crystal, case, functional, remark, result
BPSG dielectric containing three boron and two phosphorus atoms per 14 silicon atoms (represented by Si28B6P4O75), one CO molecule, transition-state theory on r2SCAN on r2SCAN+rVV10 geometries, "not checked against measurements; the glass is a bond-switching model; uncertain by an order of magnitude or more; a real film may be far more permeable; in some cells what the saddle joins is unconfirmed, or the top is approximate, as no saddle converged", common logarithm of the infinite-dilution permeability in mol m⁻¹ s⁻¹ Pa⁻¹ at T = 25 °C (median of 5 supercells) -32.5; common logarithm of the infinite-dilution permeability in mol m⁻¹ s⁻¹ Pa⁻¹ at T = 200 °C (median of 5 supercells) -26.1; common logarithm of the infinite-dilution permeability in mol m⁻¹ s⁻¹ Pa⁻¹ at T = 400 °C (median of 5 supercells) -22.8; common logarithm of the infinite-dilution permeability in mol m⁻¹ s⁻¹ Pa⁻¹ at T = 900 °C (median of 5 supercells) -19.4
phosphosilicate glass with one P to eight Si (modelled as Si32P4O74), one HCl molecule, transition-state theory on r2SCAN+rVV10, "not checked against measurements; the glass is a bond-switching model; for the intact gas, which may also react with the glass; uncertain by an order of magnitude or more; a real film may be far more permeable; in some cells a lower path may be missing", common logarithm of the infinite-dilution permeability in mol m⁻¹ s⁻¹ Pa⁻¹ at T = 200 °C (median of 5 supercells) -27.2; common logarithm of the infinite-dilution permeability in mol m⁻¹ s⁻¹ Pa⁻¹ at T = 400 °C (median of 5 supercells) -23.5; common logarithm of the infinite-dilution permeability in mol m⁻¹ s⁻¹ Pa⁻¹ at T = 900 °C (median of 5 supercells) -19.7